Computed values

| Crystal | Symmetry | Case | Functional | Remark | Result |
|---|---|---|---|---|---|
| amorphous indium gallium zinc oxide with an atomic ratio of In:Ga:Zn = 2:1:1 | - | Zn atom (neighbours O at 1.94, 2.01 and 2.03 Å; H at 1.67 Å; nearest metal In at 2.95 Å; 1.67 Å from the defect) at interstitial H (charge -1; as H on metal; nearest metals Zn at 1.7 Å, In at 2.0 Å, Ga at 2.7 Å, In at 3.2 Å and In at 3.3 Å) | LAK ΔSCF on r2SCAN geometries | not checked against measurements; a learned potential made the glass; usually not the lowest form at this charge; without the cell's charged background, about 0.2 eV higher per unit of positive charge | Zn 2p core-level binding energy shift relative to the Zn average in the defect-free film -0.10 eV |
| gas-phase reaction e + CHFI → CHI + F⁺ + 2e | - | - | CCSD(T)//ωB97X-D3(BJ) | not checked against measurements; a ground state's spin is unsure; spin-contaminated | 0 K thermochemical limit for the reaction 22.08 eV |
| adlayer of atomic Al on Al-terminated θ-CuAl2(001) | - | slab cell with a surface area of 1.46 nm² | optB88-vdW//rev-vdW-DF2 | not checked against measurements; lies above a mixture of thinner and denser layers in rev-vdW-DF2 | integral formation energy per adsorbate at 2.7 nm⁻², Al(s) reference 0.06 eV; integral formation energy per adsorbate at 5.5 nm⁻², Al(s) reference 0.02 eV; integral formation energy per adsorbate at 8.2 nm⁻², Al(s) reference -0.02 eV |
| gas-phase reaction MgCp2 + HF → MgCpF + CpH | - | - | transition-state theory on ωB97M(2)//PBE0-D3(BJ) | not checked against measurements; the reactants first form a complex; the barrier from the reactants' complex may be much higher | log10 of the rate per molecule in s⁻¹ at a co-reactant partial pressure of 100 Pa and 200 °C 5.3; log10 of the rate per molecule in s⁻¹ at a co-reactant partial pressure of 100 Pa and 300 °C 5.0; log10 of the rate per molecule in s⁻¹ at a co-reactant partial pressure of 100 Pa and 400 °C 4.8 |
| otherwise H-terminated Ge(110) | - | band of the bend of GeH bonded to two Ge (the higher in wavenumber of 2 such; one mode per cell) at the reacting site after the step GeH3* → GeH* + H2(g) (at two bonded surface atoms (Ge-GeH3 and Ge-H)), 1.4 nm² per periodic cell | r2SCAN+rVV10 | the product may have lower forms | vibrational frequency in the harmonic approximation 546 cm⁻¹; ω$_{harm}$ (D in place of H) 393 cm⁻¹ |
| monoclinic Ga1 In1 O4 Zn1 | P2/m | substitutional Li impurity at the Zn site next to a vacancy on the In sublattice, cation-ordered structure, lowest-energy configuration for each charge state | hybrid DFT (HSE06) | the pair may not be bound; the supercell may bias an open shell's anisotropy; not checked against measurements | formation enthalpy change ΔH$_f$ of the defect (q = -3, E$_F$ = E$_{VBM}$) at -1.5% hydrostatic volumetric strain -25 meV; formation enthalpy change ΔH$_f$ of the defect (q = -3, E$_F$ = E$_{VBM}$) at +1.5% hydrostatic volumetric strain 3 meV; E$_{form}$(ε$_{biax}$ = -2%) − E$_{form}$(ε$_{biax}$ = 0), (001) plane, q = -3, E$_F$ = E$_V$ 59 meV; E$_{form}$(ε$_{biax}$ = +2%) − E$_{form}$(ε$_{biax}$ = 0), (001) plane, q = -3, E$_F$ = E$_V$ -240 meV; ΔE$_f$ (q = -3, E$_F$ = E$_{VBM}$) at -1% strain under uniaxial stress along [100] 1 meV; ΔE$_f$ (q = -3, E$_F$ = E$_{VBM}$) at +1% strain under uniaxial stress along [100] -16 meV |
| the aqueous cleavage of the Ge-H bond of GeF3-H by F⁻ | - | 3 further explicit waters, etchant at 1 mol/L, a second alternative to the lowest path found, associative path | LC-ωPBE-D3(BJ)/SMD//B3LYP-D4 | this method missed its lab check; rough, as a constrained structure stands in for a saddle; ωB97M-V's barriers for Ge and SiGe are far above those from measured etch rates | Gibbs energy of activation at 25 °C taken as the largest increase from the reactants or any preceding minimum 96.1 kJ mol⁻¹ |
| gaseous CoCl2(py)⁺ | - | quintet, cation of: dichloro(pyridine)cobalt | ωB97X-D3(BJ) | - | r(Co-Cl) (center to ligand) 2.050 Å; Co-N internuclear distance 1.967 Å; θ_Cl-Co-Cl 124 degrees; ∠Cl–Co–N 118 degrees |
| reaction RuO(dmpd)* → RuO* + dmpd* on Ru(10-15) | - | dmpd: 2,4-dimethylpentadienyl | harmonic transition-state theory on RPBE//rev-vdW-DF2 | - | log10(k$_f$/s⁻¹) at 200 °C 9.9; log10(k$_f$/s⁻¹) at 300 °C 10.4; log10(k$_f$/s⁻¹) at 400 °C 10.7; log10(k$_{rev}$/s⁻¹) at 300 °C, per site at unit coverages 3.1 |
| gas-phase ion-pair formation e⁻ + Hf(CF3)(OMe)3 → Hf(CF3)(OMe)2⁺ (rearranged) + OCH3⁻ + e⁻ | - | - | ωB97M-V//ωB97X-D3(BJ) | not checked against measurements | 0 K thermochemical limit for the reaction 8.73 eV |
| amorphous SiO$_2$ with a surface OH concentration of 4.1 × 10¹⁴ cm⁻² | - | etch step (*O)3SiF + CF4(g) → (*O)2SiF2 + *OCF3 (CF4 breaking the Si-O back bond), site: Si, initial bonds: F 1.56 Å, O 1.61 Å, O 1.62 Å, O 1.63 Å, bond broken: 1.63 Å, cell area: 1.45 nm² | HSE06-D3(BJ)//r2SCAN+rVV10 with a CCSD(T) cluster correction | not checked against measurements; one patch of a glass that a learned potential made; one site of one small amorphous model; the surface is metastable, as it has a lower form | ΔE$_{ads}$ prior to reaction (< 0 when bound) -0.51 eV; reaction energy from separated reactants to product -1.65 eV |
| RuAl | Pm-3m | step along [1-10] on the (110) surface, unreconstructed, one layer high, from the vicinal (3 3 -1) surface with terraces 8.9 Å wide, lowest-energy edge termination in PBEsol at midway chemical potentials, whose least coordinated atom is Al with 7 neighbours, with 0.5 more Al atoms per period than the crystal and its terraces would have, for the Ru atom with 10 neighbours within 3.09 Å | DFT-PBEsol | - | displacement Δz from the ideal bulk site along the outward normal of the vicinal surface -0.04 Å; average bond length change relative to bulk -0.7 %; centre of gravity of the occupied d states referenced to the Fermi energy -1.87 eV |
| Si(111):Cl (1 Cl on each outermost Si) | - | recoil ejection of SiCl from the surface, kick 50° from the outward normal at a random open azimuth to the group SiCl as a whole, which has 3 Si-Si bonds to the surface and whose Si lies 2.06 Å below the highest atom, 1.15 nm² cell at 0 K, one trajectory after a recoil of 8.811 eV | r2SCAN molecular dynamics | - | SiCl height at 175.3 fs relative to its initial position 3.53 Å; SiCl height at 210.76 fs relative to its initial position 4.05 Å; SiCl height at 243.68 fs relative to its initial position 4.51 Å |
| amorphous ternary oxide containing indium and gallium in a mole ratio of 1 to 2 | - | O atom (bonded to 1 In and 2 Ga; 2.42 Å from the defect) at an O vacancy (charge 0; the missing O was bonded to 4 Ga; nearest metals Ga at 1.8 Å, Ga at 2.1 Å, Ga at 2.3 Å, Ga at 2.3 Å and Ga at 3.2 Å) | LAK on r2SCAN geometries | such values missed their lab check; a learned potential made the glass | ¹⁷O C_Q 3.83 MHz |
| monoclinic HfO2 | P21/c | Se on O's site, on the O site with 3 Hf neighbours at a mean 2.08 Å, net spin 0 μB at charge +6 and 1 μB at charge +5, in a metastable form at charge +5 | DFT (r2SCAN) | it has rearranged away from the named sites; one charge is never the lowest (negative U); an unsure charge correction; such energies were too low in their lab check | vertical photoluminescence energy for electron capture at charge +6 2.21 eV |
| free pair of neutral carbon and scandium atoms | - | lowest state found, impact parameter b = 0, vs. E$_{cm}$ | scalar-relativistic MP2 | not checked against measurements | distance of closest approach at 1000 eV 0.3238 Å; distance of closest approach at 3000 eV 0.1955 Å |